With WC, we obtain for Ba3SrZr2O8 (Amm2, no. 38) (remark: doubtful) a mh* (harmonic average over directions) of 1.796 m0.

Calculations on zirconium titanate (Pc, no. 7) with GGA-PBE (remark: doubtful) yield a mh* (harmonic average over directions) of 3.050 m0.

With GGA-PBE, we obtain for In2AlP3 (I-4m2, no. 119) a mh* (harmonic average over directions) of 0.202 m0, a G_VRH of 35.72 GPa, a Hill-averaged Young's modulus of 90.98 GPa, a C11 of 122.8 GPa and a C12 of 28.04 GPa.

Calculations on vacancy-ordered double perovskite rubidium hexaiodoplatinate with GGA-PBEsol (remark: doubtful: the gap is so narrow that the bands may be inverted) yield a mh* (harmonic average over directions) of 0.728 m0.